Computed values

| crystal | space group | functional | result |
|---|---|---|---|
| Cr₂Si | No. 140 | the learned potential PET-OMATPES, at its own relaxed structure and not DFT's | MLIP-relaxed volume 12.30 Å³ per atom; formation energy ΔEf with structures relaxed and evaluated by a machine-learned interatomic potential -0.246 eV atom⁻¹; formation energy with respect to competing phases, with relaxations and energies from the same ML interatomic potential 87 meV per atom |
| Ru₃Ge | No. 62 | r²SCAN | formation energy per atom 0.09 eV atom⁻¹ |